First-principles data

PET-MAD-S 1.6 (machine-learned potential) gives orthorhombic FrCs3I4 (Cmmm, No. 65) an isotropic shear modulus μ (Hill approximation) of 4.34 GPa, an isotropic Young's modulus in the Voigt–Reuss–Hill (VRH) scheme of 11.02 GPa, a Hill-averaged Poisson ratio of 0.269, an aggregate compressional wave velocity VP of 1.883 km s⁻¹, a polycrystalline transverse sound velocity of 1.059 km s⁻¹ and a Debye temperature (elastic) of 89.34 K.
PET-OMat-S (machine-learned potential) predicts that orthorhombic TiCoCuAl (Pmm2, No. 25) has an isotropic shear modulus μ (Hill approximation) of 34.98 GPa, an isotropic Young's modulus in the Voigt–Reuss–Hill (VRH) scheme of 96.66 GPa, a Hill-averaged Poisson ratio of 0.382, an aggregate compressional wave velocity VP of 5.442 km s⁻¹, a polycrystalline transverse sound velocity of 2.382 km s⁻¹ and a Debye temperature (elastic) of 338.1 K.
MACE-MPA-0 (machine-learned potential) gives EuCa2Zn2 (Cmmm) an isotropic shear modulus μ (Hill approximation) of 13.74 GPa, an isotropic Young's modulus in the Voigt–Reuss–Hill (VRH) scheme of 35.18 GPa, a Hill-averaged Poisson ratio of 0.280, an aggregate compressional wave velocity VP of 3.343 km s⁻¹, a polycrystalline transverse sound velocity of 1.849 km s⁻¹ and a Debye temperature (elastic) of 197.4 K.
MACE-MPA-0 (machine-learned potential) predicts that rhombohedral Ga3Al2P2Bi3 (R3m, No. 160) has an isotropic shear modulus μ (Hill approximation) of 15.71 GPa, an isotropic Young's modulus in the Voigt–Reuss–Hill (VRH) scheme of 42.87 GPa, a c11 of 74.23 GPa, a c12 of 42.99 GPa, a c13 of 38.13 GPa and a c33 of 89.46 GPa.
PET-MAD-S 1.6 (machine-learned potential) gives monoclinic Fr2Rb3KH6 (Cm, No. 8) an isotropic shear modulus μ (Hill approximation) of 9.34 GPa, an isotropic Young's modulus in the Voigt–Reuss–Hill (VRH) scheme of 22.75 GPa, a highest zone-center phonon frequency of the computed cell of 713.5 cm^-1, a formation energy referenced to the P-3m1 phases of FrK2H3 and FrRb2H3 of 1.246 meV atom⁻¹, a Hill-averaged Poisson ratio of 0.218 and an aggregate compressional wave velocity VP of 2.685 km s⁻¹.
SevenNet-0 (machine-learned potential) gives monoclinic Zr2CoGe (P2_1/m, No. 11) an isotropic shear modulus μ (Hill approximation) of 26.03 GPa, an isotropic Young's modulus in the Voigt–Reuss–Hill (VRH) scheme of 73.13 GPa, a Hill-averaged Poisson ratio of 0.405, an aggregate compressional wave velocity VP of 4.751 km s⁻¹, a polycrystalline transverse sound velocity of 1.899 km s⁻¹ and a Debye temperature (elastic) of 244.1 K.
DFT (PBEsol) gives monoclinic Mn2VO4 (C2/m, No. 12) (remark: not the ground state) an isotropic shear modulus μ (Hill approximation) of 32.52 GPa, an isotropic Young's modulus in the Voigt–Reuss–Hill (VRH) scheme of 91.18 GPa, a largest atomic spin magnetic moment of 3.822 μB, a Hill-averaged Poisson ratio of 0.402, an aggregate compressional wave velocity VP of 6.610 km s⁻¹ and a polycrystalline transverse sound velocity of 2.678 km s⁻¹.
MACE-MPA-0 (machine-learned potential) predicts that rhombohedral ordered Ge1.5Sn0.5O3 (R-3, No. 148) has an isotropic shear modulus μ (Hill approximation) of 54.38 GPa, an isotropic Young's modulus in the Voigt–Reuss–Hill (VRH) scheme of 135.7 GPa, a c11 of 201.2 GPa, a c12 of 101.2 GPa, a c13 of 22.63 GPa and a c33 of 146.4 GPa.
HISS gives Ba2HfMnO6 (Fm-3m) (remark: not the ground state) an isotropic shear modulus μ (Hill approximation) of 126.3 GPa, an isotropic Young's modulus in the Voigt–Reuss–Hill (VRH) scheme of 310.4 GPa, a c11 of 354.9 GPa, a c12 of 108.5 GPa, a c44 of 128.4 GPa and a largest atomic spin magnetic moment of 2.788 μB.
PET-OMat-S+D3(BJ) (machine-learned potential) predicts that rhombohedral SrRuHgH6 (R3m, No. 160) has an isotropic shear modulus μ (Hill approximation) of 23.02 GPa, an isotropic Young's modulus in the Voigt–Reuss–Hill (VRH) scheme of 58.87 GPa, a c11 of 112.3 GPa, a c12 of 40.35 GPa, a c13 of 20.21 GPa and a c33 of 50.73 GPa.
PET-OMat-S (machine-learned potential) gives tetragonal ScPd5Al4 (P4/mmm, No. 123) an isotropic shear modulus μ (Hill approximation) of 45.91 GPa, an isotropic Young's modulus in the Voigt–Reuss–Hill (VRH) scheme of 123.9 GPa, a c11 of 164.4 GPa, a c12 of 120.6 GPa, a c13 of 119.8 GPa and a c33 of 183.8 GPa.
PET-MAD-S 1.6 (machine-learned potential) predicts that rhombohedral ordered Hg0.6Zn0.4Te (R3m, No. 160) has an isotropic shear modulus μ (Hill approximation) of 15.76 GPa, an isotropic Young's modulus in the Voigt–Reuss–Hill (VRH) scheme of 41.99 GPa, a c11 of 64.85 GPa, a c12 of 29.60 GPa, a c13 of 27.17 GPa and a c33 of 79.22 GPa.
PET-MAD-S 1.6 (machine-learned potential) predicts that monoclinic MoW2N3 (Cm, No. 8) has an isotropic shear modulus μ (Hill approximation) of 124.2 GPa, an isotropic Young's modulus in the Voigt–Reuss–Hill (VRH) scheme of 330.1 GPa, a Hill-averaged Poisson ratio of 0.329, an aggregate compressional wave velocity VP of 5.930 km s⁻¹, a polycrystalline transverse sound velocity of 2.996 km s⁻¹ and a Debye temperature (elastic) of 462.4 K.
SevenNet-l3i5+D3(BJ) (machine-learned potential) predicts that orthorhombic SrZrSi2O7 (Cmcm, No. 63) has an isotropic shear modulus μ (Hill approximation) of 40.57 GPa, an isotropic Young's modulus in the Voigt–Reuss–Hill (VRH) scheme of 106.7 GPa, a Hill-averaged Poisson ratio of 0.315, an aggregate compressional wave velocity VP of 6.151 km s⁻¹, a polycrystalline transverse sound velocity of 3.199 km s⁻¹ and a Debye temperature (elastic) of 450.8 K.
DFT (PBEsol) gives monoclinic Cu2ZnSnS2Se2 (C2, No. 5) an isotropic shear modulus μ (Hill approximation) of 27.95 GPa, an isotropic Young's modulus in the Voigt–Reuss–Hill (VRH) scheme of 74.32 GPa, a Hill-averaged Poisson ratio of 0.329, an aggregate compressional wave velocity VP of 4.561 km s⁻¹, a polycrystalline transverse sound velocity of 2.301 km s⁻¹ and a Debye temperature (elastic) of 278.5 K.
MACE-MPA-0 (machine-learned potential) predicts that Al4SbPBi2 (I-4) has an isotropic shear modulus μ (Hill approximation) of 22.32 GPa, an isotropic Young's modulus in the Voigt–Reuss–Hill (VRH) scheme of 58.74 GPa, a c11 of 72.43 GPa, a c12 of 41.62 GPa, a c13 of 43.72 GPa and a c33 of 76.19 GPa.
BLYP+SOC predicts that Fr2Cs2CuBr3 (Cmmm) has an isotropic shear modulus μ (Hill approximation) of 4.23 GPa, an isotropic Young's modulus in the Voigt–Reuss–Hill (VRH) scheme of 10.66 GPa, a highest zone-center phonon frequency of the computed cell of 71.71 cm^-1, a formation energy referenced to the Cmmm phases of Fr4CuBr3 and Cs4CuBr3 of 0.055 meV atom⁻¹, a Hill-averaged Poisson ratio of 0.259 and an aggregate compressional wave velocity VP of 1.866 km s⁻¹.
DFT (r2SCAN) predicts that triclinic Sr4HfGe3O12 (P-1, No. 2) has an isotropic shear modulus μ (Hill approximation) of 117.7 GPa, an isotropic Young's modulus in the Voigt–Reuss–Hill (VRH) scheme of 290.9 GPa, a Hill-averaged Poisson ratio of 0.235, an aggregate compressional wave velocity VP of 7.145 km s⁻¹ and a polycrystalline transverse sound velocity of 4.202 km s⁻¹.
MACE-MPA-0 (machine-learned potential) predicts that orthorhombic SrCa2MgO4 (Cmmm, No. 65) has an isotropic shear modulus μ (Hill approximation) of 64.06 GPa, an isotropic Young's modulus in the Voigt–Reuss–Hill (VRH) scheme of 158.8 GPa, a highest zone-center phonon frequency of the computed cell of 465.9 cm^-1, a Hill-averaged Poisson ratio of 0.239, an aggregate compressional wave velocity VP of 6.973 km s⁻¹ and a polycrystalline transverse sound velocity of 4.083 km s⁻¹.
DFT (PBEsol) gives Cd7S2Se3Te2 (R3m) an isotropic shear modulus μ (Hill approximation) of 14.97 GPa, an isotropic Young's modulus in the Voigt–Reuss–Hill (VRH) scheme of 40.83 GPa, a c11 of 74.10 GPa, a c12 of 39.36 GPa, a c13 of 35.32 GPa and a c33 of 80.88 GPa.
PET-MAD-S 1.6 (machine-learned potential) predicts that La2Pd4PtAu3Ag2 (Pm) has an isotropic shear modulus μ (Hill approximation) of 33.34 GPa, an isotropic Young's modulus in the Voigt–Reuss–Hill (VRH) scheme of 90.42 GPa, a highest zone-center phonon frequency of the computed cell of 229.7 cm^-1, a formation energy referenced to the Imm2 phases of LaPd2Pt2Ag and LaPd2Au2Ag of -2.481 meV atom⁻¹, a Hill-averaged Poisson ratio of 0.356 and an aggregate compressional wave velocity VP of 3.498 km s⁻¹.
DFT (PBEsol) gives rhombohedral Na3LuF6 (R3, No. 146) an isotropic shear modulus μ (Hill approximation) of 19.13 GPa, an isotropic Young's modulus in the Voigt–Reuss–Hill (VRH) scheme of 49.67 GPa, a c11 of 71.77 GPa, a c12 of 34.37 GPa and a c13 of 26.87 GPa.
PET-OMAD-S (machine-learned potential) gives In2Ga2BNP4 (Cm) an isotropic shear modulus μ (Hill approximation) of 46.50 GPa, an isotropic Young's modulus in the Voigt–Reuss–Hill (VRH) scheme of 118.9 GPa, a highest zone-center phonon frequency of the computed cell of 864.5 cm^-1, a formation energy referenced to the Cm phases of Ga4BNP4 and In4BNP4 of 31.92 meV atom⁻¹, a Hill-averaged Poisson ratio of 0.279 and an aggregate compressional wave velocity VP of 5.623 km s⁻¹.
DFT (PBEsol) gives Cs2MgBr4 (I4/mmm) an isotropic shear modulus μ (Hill approximation) of 7.55 GPa, an isotropic Young's modulus in the Voigt–Reuss–Hill (VRH) scheme of 19.78 GPa, a c11 of 33.76 GPa, a c12 of 8.48 GPa, a c13 of 9.64 GPa and a c33 of 32.83 GPa.
DFT (r2SCAN) predicts that orthorhombic Hf2VIrO8 (Cmm2, No. 35) has an isotropic shear modulus μ (Hill approximation) of 98.00 GPa, an isotropic Young's modulus in the Voigt–Reuss–Hill (VRH) scheme of 259.4 GPa, a Hill-averaged Poisson ratio of 0.323, an aggregate compressional wave velocity VP of 6.499 km s⁻¹ and a polycrystalline transverse sound velocity of 3.321 km s⁻¹.
PET-OMat-S (machine-learned potential) gives tetragonal HfGeO4 (I4_1/amd, No. 141) an isotropic shear modulus μ (Hill approximation) of 86.94 GPa, an isotropic Young's modulus in the Voigt–Reuss–Hill (VRH) scheme of 228.0 GPa, a c11 of 354.5 GPa, a c12 of 78.47 GPa, a c13 of 134.5 GPa and a c33 of 429.5 GPa.
GFN1-xTB (tight binding) gives tetragonal ordered In0.4Al0.6P (I-4m2, No. 119) an isotropic shear modulus μ (Hill approximation) of 29.14 GPa, an isotropic Young's modulus in the Voigt–Reuss–Hill (VRH) scheme of 76.66 GPa, a c11 of 116.2 GPa, a c12 of 38.42 GPa, a c13 of 55.75 GPa and a c33 of 90.66 GPa.
MACE-MPA-0 (machine-learned potential) gives orthorhombic CuPtAl2 (Pmmm, No. 47) (remark: doubtful: it relaxed to a cell whose proportions differ from the given one's by over 8%) an isotropic shear modulus μ (Hill approximation) of 46.51 GPa, an isotropic Young's modulus in the Voigt–Reuss–Hill (VRH) scheme of 127.2 GPa, a Hill-averaged Poisson ratio of 0.367, an aggregate compressional wave velocity VP of 4.873 km s⁻¹, a polycrystalline transverse sound velocity of 2.233 km s⁻¹ and a Debye temperature (elastic) of 311.5 K.
MACE-MPA-0 (machine-learned potential) predicts that cubic LiRhNiIn (F-43m, No. 216) has an isotropic shear modulus μ (Hill approximation) of 27.94 GPa, an isotropic Young's modulus in the Voigt–Reuss–Hill (VRH) scheme of 77.12 GPa, a c11 of 119.0 GPa, a c12 of 101.7 GPa, a c44 of 57.83 GPa and a Hill-averaged Poisson ratio of 0.380.
SevenNet-0 (machine-learned potential) gives hexagonal Zr2TaB6 (P6/mmm, No. 191) an isotropic shear modulus μ (Hill approximation) of 94.85 GPa, an isotropic Young's modulus in the Voigt–Reuss–Hill (VRH) scheme of 254.5 GPa, a c11 of 424.1 GPa, a c12 of 223.7 GPa, a c13 of 189.0 GPa and a c33 of 369.8 GPa.
PET-MAD-S 1.6 (machine-learned potential) gives cubic Ti4Si3C (Pm-3m, No. 221) an isotropic shear modulus μ (Hill approximation) of 75.47 GPa, an isotropic Young's modulus in the Voigt–Reuss–Hill (VRH) scheme of 193.1 GPa, a highest zone-center phonon frequency of the computed cell of 481.0 cm^-1, a Hill-averaged Poisson ratio of 0.279, an aggregate compressional wave velocity VP of 7.787 km s⁻¹ and a polycrystalline transverse sound velocity of 4.312 km s⁻¹.
PET-MAD-S 1.6 (machine-learned potential) gives rhombohedral ordered HfGa0.5Al1.5 (R-3m, No. 166) an isotropic shear modulus μ (Hill approximation) of 91.51 GPa, an isotropic Young's modulus in the Voigt–Reuss–Hill (VRH) scheme of 218.5 GPa, a c11 of 246.0 GPa, a c12 of 61.75 GPa, a c13 of 56.49 GPa and a c33 of 230.3 GPa.